DFT results

Q: What does r2SCAN give for a Ga atom (bonded to 4 O; 3.93 Å from the defect) at interstitial H (charge -1; as H on metal; nearest metals Zn at 1.7 Å, Zn at 1.7 Å, Ga at 3.3 Å, Zn at 3.5 Å and In at 3.7 Å) in a-InGaZnO4 at a low density of 5.53 g/cm³ (remark: such values missed their lab check; a learned potential made the glass; usually not the lowest form at this charge)?
A: The ⁷¹Ga quadrupolar coupling constant C_Q is 19.4 MHz and the EFG asymmetry parameter η is 0.69.